Simulation summary

Crystal & Space group & Method & Remark & Result \\
\hline
In3BN4 & P3m1 & HSEsol & - & theoretical smallest direct gap 0.963 eV \\
TaVO5 & Pnma & PBE+U & - & largest spin moment on one atom 0.000 μB \\
cubic AlLaO$_{3}$ & Pm-3m, #221 & vdW-DF & doubtful & hole mass (harmonic mean over directions) 0.974 m_e \\
Sr2ZrPbO6 & P4/mmm & PBE & - & energy of formation -2.4 eV per atom \\